Calculated properties

Rh-Au compound Rh2Au3 (space group I4/mmm) by PBEsol (remark: without LO-TO splitting) => highest optical phonon frequency at Γ 206 cm^-1
CdCN2 (space group I-42d), on the lattice of ZnCN2 by HSE06 (remark: doubtful: a control may not isolate what it is meant to, or may not be quite as described) => calculated direct gap Eg,dir 3.859 eV
CdHg2ZnTeS3 (space group Amm2), +4.5% shear strain between [010] and [001] by r2SCAN => ⟨dNN⟩ 2.485 Å, shortest S nearest-neighbour distance 2.326 Å, longest S–neighbour distance in the first coordination sphere 2.613 Å
Y-Au-Ag compound Y3Au2Ag (space group P4/mmm) by r²SCAN+D3(BJ)+SOC => ΔEf -0.76 eV atom⁻¹